* reaction Ir(acac)3(g) + 9/2 O2(g) → Ir(s) + 15 CO(g) + 21/2 H2(g), acac: acetylacetonate: rev-vdW-DF2 (remark: this method missed its lab check, putting depositions too far uphill) electronic reaction energy ΔEr 2.17 eV, Gibbs free energy of reaction at 200 °C and 1 bar partial pressure of each gas -14.59 eV, Gibbs free energy of reaction at 300 °C and 1 bar partial pressure of each gas -17.48 eV, Gibbs free energy of reaction at 400 °C and 1 bar partial pressure of each gas -20.37 eV
* bare Pt(111), ordered monolayer of the phosphonic acid C11H23O3P (R-PO(OH)2 → RPO3H* + ½ H2, R = undec-10-enyl), 5 molecules per nm², 1 per cell: optB88-vdW on rev-vdW-DF2 geometries (remark: not checked against measurements; includes a rearrangement of the surface) ΔE_rxn per molecule (vs uncoated surface + gas, negative if favourable) -2.10 eV
* amorphous Y2Si2O7, one H2O molecule, at one cell's bottleneck, centred 1.81 Å from the nearest atom of the undisturbed glass, closest contact H to O 1.35 Å, at the transition state: r²SCAN+rVV10 (remark: a learned potential made the glass; bonds of the glass change; for the intact gas, which may also react with the glass; the gas reacts beyond the saddle; a lower path may be missing) 7th highest harmonic eigenfrequency of the guest with the glass immobilised 540 cm^-1, 8th highest harmonic eigenfrequency of the guest with the glass immobilised 500 cm^-1
* unsupported 6-cation-layer (111) slab cleaved from ferroelectric o-HfO2 (Pca21), polar axis c, with 1 × (OH⁻ added on the positive face and H⁺ added on the negative face), doped with 1 Ti for Hf per 45 Å² cell, dopants in the outermost cation layer at the polarization's positive face: LDA on r²SCAN+rVV10 geometries (remark: the same calculation in r2SCAN+rVV10 missed its lab check) segregation energy relative to the slab center (negative = favorable) -0.350 eV per Ti